Simulation summary

an adlayer of acac on Mo(110) (1.12 nm² cell, acac: acetylacetonate) was studied in r2SCAN+rVV10//rev-vdW-DF2 (remark: not checked against measurements), where its adlayer energy of formation normalized per adsorbate, 0.9 adsorbates per nm², reference gases CH4, H2O and H2 equals 2.62 eV, its adlayer energy of formation normalized per adsorbate, 1.8 adsorbates per nm², reference gases CH4, H2O and H2 equals 2.47 eV, its adlayer energy of formation normalized per adsorbate, 2.7 adsorbates per nm², reference gases CH4, H2O and H2 equals 2.78 eV and its adlayer energy of formation normalized per adsorbate, 3.6 adsorbates per nm², reference gases CH4, H2O and H2 equals 3.27 eV.